DFT results

1. amorphous Si58Al42 oxide: r2SCAN with HSE06's shift (remark: a learned potential made the glass) theoretical Tauc gap 6.48 eV, refractive index at 633 nm 1.508
2. amorphous Ta2O5-La2O3 (molar ratio 64:36): r2SCAN+rVV10 (remark: a learned potential made the glass) density 7.182 g/cm³, Young's modulus 79.2 GPa, mean coordination of the cations 6.22, mean bond length 2.190 Å, formation energy -3.32 eV/atom
3. amorphous Te87Ge8Sb5: r2SCAN with HSE06's shift (remark: a learned potential made the glass) refractive index at 1550 nm 5.107
4. amorphous La71Al20Si9 oxynitride with 8% N: r2SCAN with HSE06's shift (remark: a learned potential made the glass) theoretical Tauc gap 4.21 eV, refractive index at 633 nm 2.022
5. amorphous ZrO2-SiO2-Al2O3 (molar ratio 89.7:7.2:3.1): r2SCAN+rVV10 (remark: a learned potential made the glass) density 5.316 g/cm³, Young's modulus 144 GPa, mean coordination of the cations 6.46, mean bond length 2.115 Å, formation energy -3.58 eV/atom
6. amorphous La2O3-TiO2 (molar ratio 81.8:18.2): r2SCAN+rVV10 (remark: a learned potential made the glass) density 5.938 g/cm³, Young's modulus 72.9 GPa, mean coordination of the cations 6.23, mean bond length 2.415 Å, formation energy -3.64 eV/atom
7. amorphous In2O3-doped ZnO (11.7 mol% In2O3): r2SCAN with HSE06's shift (remark: a learned potential made the glass) refractive index at 633 nm 2.148
8. amorphous Se66Te19Ge15: r2SCAN with HSE06's shift (remark: a learned potential made the glass; this method failed a lab check: Tauc gap, between like materials) theoretical Tauc gap 1.23 eV